Calculated properties

Calculations on the Sn<sub>Ge</sub><sup>0</sup> defect (site 2 of 7) in monoclinic Sn<sub>6</sub>Ge<sub>7</sub>Si<sub>3</sub> (Pm) (32-atom cell, from the pure elements) with PBEsol yield a formation enthalpy of -0.1 eV.

With r2SCAN, we obtain for tetragonal FeAu<sub>3</sub>Al<sub>2</sub> (P4/mmm) a mean density of states in a window of roughly ±0.4 eV centred on E<sub>F</sub> of 0.440 states/eV per atom, a near-E<sub>F</sub> spin polarization of -43.76 % and a highest spin moment of any atom of 3.144 μB.

Calculations on the (11-20) surface of InAlPSb (P3m1) (4.2 Å film) with mBEEF (remark: doubtful: it includes the strain energy of another functional's geometry) yield an E<sub>surf</sub> of 0.4 J m-2.

Calculations on the Mn<sub>Pd</sub> defect in tetragonal PdAuIn<sub>2</sub> (P4/mmm) (1 in 8) with r2SCAN yield a mean density of states in a window of roughly ±0.4 eV centred on E<sub>F</sub> of 0.289 states/eV per atom, a near-E<sub>F</sub> spin polarization of -9.65 %, a cell spin magnetic moment of 3.725 μB and a highest spin moment of any atom of 4.003 μB.